Calculated properties

Crystal & Symmetry & Case & Theory & Remark & Result \\
\hline
a-SiO$_2$ terminated by OH at an areal density of 4.1 nm⁻² & - & band of the bend of CH bonded to two C and Hf (mixed with the C-C stretch of CH bonded to two C and Hf; the 4th highest in wavenumber of 6 such; 2 modes per cell) at the reacting site after the step O-H* + O-Hf(C5H5)(NMe2)2* → (O)2Hf(C5H5)(NMe2)* + HNMe2 (earlier: HfCp(NMe2)3 binds at O-H and loses NMe2 as HNMe2), cell covering 1.5 square nanometres & DFT (PBEsol) & such values missed their lab check in r2SCAN+rVV10; one small patch, and a learned potential made the glass; the product may have lower forms & harmonic wavenumber (intensity-weighted mean) 1007 cm-1 \\
Si-I & - & defect pair of a fluorine interstitial and substitutional platinum, charge -1, C1 but nearly Cs symmetry, local vibrational mode: the only one found about its light atoms, mainly a stretch of Si-F & r2SCAN meta-GGA & further local modes may be missing & harmonic wavenumber 759 cm-1; harmonic wavenumber (64-site cell, one k-point) 758 cm-1; harmonic wavenumber (³⁰Si in place of ²⁸Si at a Si 1.64 Å from the defect's F) 749 cm-1 \\
β-Si3N4(0001) with 6.0 NH2 and 6.0 NH per nm² & - & band of the N-H stretch of weakly hydrogen-bonded NH bonded to two Si (mixed with the N-H stretch of hydrogen-bonded NH bonded to two Si; one mode per cell) at the reacting site after the step Mo(CO)6 → Mo(CO)5* + CO, 1.5 nm² cell & DFT (PBEsol) & such values missed their lab check in r2SCAN+rVV10; the product may have lower forms & harmonic wavenumber 3353 cm-1 \\
monoclinic HfO$_2$ & P2$_1$/c, #14 & defect pair of a nitrogen interstitial and hafnium-site silicon, charge +3, C1 symmetry, local vibrational mode: the 3rd highest of 4 & HSE06 at r2SCAN's lattice & its lab check passed, but had no case like this; may lie within the host's longitudinal optical band & harmonic wavenumber 926 cm-1 \\
4H-SiC & P6$_3$mc, #186 & defect pair of an oxygen interstitial and a hydrogen interstitial, 4H polytype, charge +1, Cs symmetry, local vibrational mode: the 2nd highest of 7, a bend or wag of H across its bond to C & HSE06 at r2SCAN's lattice & - & harmonic wavenumber 1539 cm-1 \\
alpha-Al$_2$O$_3$ & - & defect pair of a hydrogen interstitial and the oxygen vacancy, charge -3, C1 symmetry, local vibrational mode: the 3rd highest of 3, a bend or wag of H across its bonds to Al and Al & PBEsol at r2SCAN's lattice & - & harmonic wavenumber 943 cm-1 \\
otherwise H-covered Ge(001)-2×1, with its top layer of Si & - & band of the Si-H stretch of SiH2 bonded to two Ge (the higher in wavenumber of 2 such; one mode per cell) at the reacting site before the step Cl* + H* → HCl(g) (with both atoms from the first of two neighbouring top atoms that aren't dimerised (SiH-Cl and SiH-H); each site atom also has an outer H), 2.6 nm² cell & r2SCAN+rVV10 & - & harmonic wavenumber 2224 cm-1; anharmonic wavenumber (Morse estimate) 2148 cm-1; harmonic wavenumber with D in place of H 1602 cm-1 \\